Computed values

* langasite-type strontium tantalum gallium silicate: r²SCAN constant-volume specific heat capacity at 298 K 0.447 J/(g K)
* RbCaAs in P4/nmm: r²SCAN+rVV10 constant-volume specific heat capacity at 298 K 0.360 J/(g K)
* C₅H₉N₂O₈Tm in C222₁: r²SCAN+rVV10 constant-volume specific heat capacity at 298 K 0.752 J/(g K)
* Y₂HfS₅ in Pnma: r²SCAN constant-volume specific heat capacity at 298 K 0.352 J/(g K)